First-principles data

With RPBE, we obtain for Co2MnGe (Fm-3m) a unit cell dimension a of 5.780 Å. When Co2MnGe (Fm-3m) is measured, a = 5.749 Å (Heusler).